DFT results

LaSb2B2N in I4/mmm by LDA → density of states within about 0.2 eV of the Fermi level 0.311 states/eV per atom
AgGeSeS2 in C2/m, -1.5% biaxial strain in the (001) plane by r2SCAN+SOC → density of states within about 0.2 eV of the Fermi level 0.569 states/eV per atom